First-principles data

β-Si$_3$N$_4$(0001) slab capped with 6.0 NH$_2$/nm² and 6.0 NH/nm², etch step (*N)2(*NH)Ge(NH2) + HF(g) + H2O(g) → (*N)2(*NH)GeF + H2O(g) + NH3(g) (HF replacing NH2, with H2O as the proton's relay; Ge in place of the reacting Si atom), cell area 1.50 nm²
functional: rev-vdW-DF2//r2SCAN+rVV10
remark: r2SCAN+rVV10 missed its lab check on barriers
E$_{act}$ (adsorbed reactants → TS): 0.74 eV
transition-state energy minus the sum of the isolated reactant energies: -0.54 eV
reverse activation barrier with respect to the adsorbed final state: 0.73 eV
overall activation energy (maximum energy rise from any state to any later state, desorption included): 0.74 eV